First-principles data

| Compound | System | Theory | Remark | Adsorption energy (negative if bound) [eV] |
|---|---|---|---|---|
| adsorbed MoO₂I₂ on Mo(321) with preadsorbed B at 16.2 atoms/nm² | slab area 1.11 × 10⁻¹⁴ cm² per cell | rev-vdW-DF2 | this method missed its lab check on clean surfaces; it may split as it lands; the search may have missed a lower arrangement of the layer | -3.73 |